DFT results

HSE06 on r²SCAN geometries gives an H atom (of a hydroxyl; nearest O at 0.989 and 1.64 Å; its O has Zn at 2.04 Å (which has 5 O), Zn at 2.08 Å (4 O), In at 2.26 Å (5 O)) at interstitial H (charge -1; as a hydroxyl; nearest metals Zn at 2.4 Å, Zn at 2.5 Å, In at 2.7 Å, In at 2.9 Å and In at 3.0 Å) in non-crystalline In–Ga–Zn oxide with [In]:[Ga]:[Zn] = 2:1:2 (remark: such values missed their lab check, which had only other elements; a learned potential made the glass; it may ionize in a larger cell; metals trap two of the electrons, and in HSE06 such forms are almost never as stable as charge +1; includes a lasting rearrangement of the glass) a quadrupolar coupling C_Q(²H) of 0.219 MHz and a ηQ of 0.04.
HSE06 on r²SCAN geometries predicts that an H atom (of a hydroxyl; nearest O at 0.993 and 1.68 Å; its O has Zn at 1.96 Å (which has 4 O), In at 2.03 Å (4 O)) at interstitial H (charge +1; as a hydroxyl; nearest metals Zn at 2.5 Å, Ga at 2.7 Å, In at 2.8 Å, Zn at 3.0 Å and Zn at 3.1 Å) in non-crystalline In–Ga–Zn oxide with [In]:[Ga]:[Zn] = 1:3:6 (remark: such values missed their lab check, which had only other elements; a learned potential made the glass) has a quadrupolar coupling C_Q(²H) of 0.210 MHz and a ηQ of 0.11.
HSE06 on r²SCAN geometries gives an H atom (neighbours In at 1.96 Å (which has 6 O), In at 2.00 Å (5 O); nearest O at 2.65 and 2.67 Å) at interstitial H (charge -1; as H on metal; nearest metals In at 2.0 Å, In at 2.0 Å, Ga at 3.0 Å, Ga at 3.2 Å and In at 3.5 Å) in amorphous In-Ga mixed oxide with a molar In-to-Ga ratio of 2:1 (remark: such values missed their lab check, which had only other elements; a learned potential made the glass; usually not the lowest form at this charge; includes a lasting rearrangement of the glass) a quadrupolar coupling C_Q(²H) of 0.036 MHz and a ηQ of 0.55.
r²SCAN predicts that an H atom (neighbours Zn at 1.66 Å (which has 3 O), Zn at 1.67 Å (3 O); nearest O at 2.71 and 2.74 Å) at an O vacancy holding one H (charge +1; as H on metal; the missing O was bonded to 4 Zn; nearest metals Zn at 1.9 Å, Zn at 2.0 Å, Zn at 2.0 Å, Zn at 2.4 Å and Zn at 3.1 Å) in amorphous Ga-Zn oxide (Ga:Zn = 1:5) (remark: such values missed their lab check, which had only other elements; a learned potential made the glass) has a quadrupolar coupling C_Q(²H) of 0.057 MHz and a ηQ of 0.55.
LAK on r²SCAN geometries predicts that an H atom (of a hydroxyl; nearest O at 0.989 and 1.82 Å; its O has Ga at 2.10 Å (which has 6 O), In at 2.29 Å (6 O), Zn at 2.32 Å (5 O)) at interstitial H (charge +1; as a hydroxyl; nearest metals Ga at 2.5 Å, Zn at 2.6 Å, Zn at 2.8 Å, In at 2.9 Å and In at 2.9 Å) in non-crystalline In–Ga–Zn oxide with [In]:[Ga]:[Zn] = 2:3:1 (remark: such values missed their lab check, which had only other elements; a learned potential made the glass) has a quadrupolar coupling C_Q(²H) of 0.223 MHz and a ηQ of 0.06.
HSE06 on r²SCAN geometries gives an H atom (neighbours Ga at 1.62 Å (which has 4 O), Zn at 1.66 Å (3 O); nearest O at 2.45 and 2.62 Å) at an O vacancy holding one H (charge -1; as H on metal; the missing O was bonded to 1 In, 1 Ga and 2 Zn; nearest metals Ga at 1.8 Å, Zn at 1.8 Å, In at 2.4 Å, Zn at 2.4 Å and Ga at 2.6 Å) in amorphous In-Ga-Zn oxide (In:Ga:Zn = 3:2:1) (remark: such values missed their lab check, which had only other elements; a learned potential made the glass; it may ionize in a larger cell; metals trap two of the electrons, and in HSE06 such forms are almost never as stable as charge +1) a quadrupolar coupling C_Q(²H) of 0.093 MHz and a ηQ of 0.24.
LAK on r²SCAN geometries predicts that an H atom (neighbours Zn at 1.62 Å (which has 3 O), Zn at 1.66 Å (3 O), In at 2.37 Å (4 O); nearest O at 2.86 and 2.90 Å) at an O vacancy holding one H (charge -1; as H on metal; the missing O was bonded to 1 In, 1 Ga and 2 Zn; nearest metals In at 2.0 Å, Zn at 2.0 Å, Zn at 2.1 Å, Ga at 2.2 Å and Zn at 3.4 Å) in non-crystalline In–Ga–Zn oxide with [In]:[Ga]:[Zn] = 1:1:2 (remark: such values missed their lab check, which had only other elements; a learned potential made the glass; metals trap two of the electrons, and in HSE06 such forms are almost never as stable as charge +1; the sign means little, as η is near 1) has a quadrupolar coupling C_Q(²H) of 0.056 MHz and a ηQ of 0.97.
HSE06 on r²SCAN geometries predicts that an H atom (neighbours Zn at 1.66 Å (which has 3 O), In at 2.12 Å (4 O); nearest O at 2.50 and 2.57 Å) at an O vacancy holding one H (charge -1; as H on metal; the missing O was bonded to 2 In and 2 Zn; nearest metals In at 1.7 Å, Zn at 1.9 Å, In at 2.1 Å, Zn at 2.4 Å and Ga at 3.4 Å) in amorphous InGaZnO₄ generated with a cooling rate of 3 K/ps (remark: such values missed their lab check, which had only other elements; a learned potential made the glass; it may ionize in a larger cell; metals trap two of the electrons, and in HSE06 such forms are almost never as stable as charge +1) has a quadrupolar coupling C_Q(²H) of 0.059 MHz and a ηQ of 0.11.
r²SCAN predicts that an H atom (neighbours Zn at 1.53 Å (which has 2 O); nearest O at 2.73 and 3.01 Å) at an O vacancy with one H 2.4 Å away (charge -1; as H on metal; the missing O was bonded to 1 Ga and 3 Zn; the metals nearest to the vacant site are Zn at 1.6 Å, Ga at 1.8 Å, Zn at 2.0 Å, Zn at 2.5 Å and Zn at 3.5 Å) in amorphous Ga-Zn oxide (Ga:Zn = 1:2) (remark: such values missed their lab check, which had only other elements; a learned potential made the glass; metals trap two of the electrons, and in HSE06 such forms are almost never as stable as charge +1) has a quadrupolar coupling C_Q(²H) of 0.076 MHz and a ηQ of 0.03.
HSE06 on r²SCAN geometries predicts that an H atom (neighbours In at 1.77 Å (which has 5 O), In at 2.15 Å (6 O); nearest O at 2.54 and 2.58 Å) at interstitial H (charge -1; as H on metal; nearest metals In at 1.8 Å, In at 2.1 Å, Ga at 2.7 Å, In at 3.2 Å and Ga at 3.4 Å) in amorphous In-Ga mixed oxide with a molar In-to-Ga ratio of 1:1 (remark: such values missed their lab check, which had only other elements; a learned potential made the glass; usually not the lowest form at this charge; includes a lasting rearrangement of the glass) has a quadrupolar coupling C_Q(²H) of 0.057 MHz and a ηQ of 0.28.
r²SCAN predicts that an H atom (of a hydroxyl; nearest O at 0.966 and 2.19 Å; its O has Ga at 1.99 Å (which has 5 O), Ga at 2.01 Å (5 O)) at interstitial H (charge -1; as a hydroxyl; nearest metals Ga at 2.5 Å, Ga at 2.5 Å, Ga at 2.6 Å, Ga at 3.0 Å and Ga at 3.1 Å) in amorphous Ga-Zn mixed oxide with a molar Ga-to-Zn ratio of 2:1 (remark: such values missed their lab check, which had only other elements; a learned potential made the glass; metals trap two of the electrons; includes a lasting rearrangement of the glass) has a quadrupolar coupling C_Q(²H) of 0.295 MHz and a ηQ of 0.01.
r²SCAN predicts that an H atom (of a hydroxyl; nearest O at 0.972 and 1.93 Å; its O has Zn at 2.09 Å (which has 5 O), In at 2.21 Å (6 O), In at 2.39 Å (6 O)) at interstitial H (charge -1; as a hydroxyl; nearest metals In at 2.5 Å, In at 2.6 Å, Zn at 2.6 Å, Zn at 2.7 Å and Zn at 2.7 Å) in non-crystalline In–Ga–Zn oxide with [In]:[Ga]:[Zn] = 3:1:2 (remark: such values missed their lab check, which had only other elements; a learned potential made the glass; metals trap two of the electrons, and in HSE06 such forms are almost never as stable as charge +1; includes a lasting rearrangement of the glass) has a quadrupolar coupling C_Q(²H) of 0.275 MHz and a ηQ of 0.06.